Crystal & Symmetry & Theory & Result \\
\hline
lithium hydride (LiH) & Fm-3m & WC & calculated smallest direct gap 2.811 eV \\
Cd$_3$Mg$_2$S$_4$Se & Imm2 & PET-OMat-S (machine-learned potential) & formation energy -0.84 eV/atom \\